Computed values

Within PBE perturbation theory for the electronic part and Born charges, with r²SCAN-D4 force constants, SiGeO4 with the CAN topology and 9 –CF2– linkages is found to have a static dielectric constant of 3.80. Within PBE perturbation theory with r²SCAN-D4 force constants, Be ZIF with H at position 2 and Cl at 4 and 5 is found to have a static dielectric constant of 2.52.